## O vacancy near the monoclinic-HfO2(001)/amorphous-SiO2 interface, 0.5 Å into the monoclinic HfO2 from interface 2
DFT-HSE06 results
remark: one site in one model; shallow levels aren't counted; includes a wider rearrangement of the stack
thermodynamically stable charge state at E_F = E_VBM of monoclinic HfO2: 2 e
equilibrium charge state q for E_F at the monoclinic HfO2 CBM: -1 e